First-principles data

DFT (PBEsol) gives CCoCrFeY in Pmmm, #47 ((001) biaxial strain, ε = -1.5%) a computed band gap of 0.0 eV.
rVV10 gives bromoform (CHBr$_{3}$) in P6$_{3}$, #173 (under 8 GPa) (remark: doubtful) a hole mass (harmonic mean over directions) of 0.756 m_e.
HSE06+D3 gives krypton in Fm$\bar{3}$m, #225 (under 2 GPa) a mean electron effective mass of 0.41 m_e. As measured, Kr (solid, Fm-3m) at ambient pressure has an electron mass of 0.5 m_e (from Wannier series of methyl iodide impurity, impurity absorption spectra).
DFT (PBEsol) predicts that LaSb2 in P4/nmm has a density of 7.240 g/cm³, a mean distance to the nearest neighbour of 3.201 Å, a lattice constant a of 4.518 Å, a lattice constant c of 8.594 Å and a mean distance from the La site to its 9 nearest neighbours of 3.300 Å.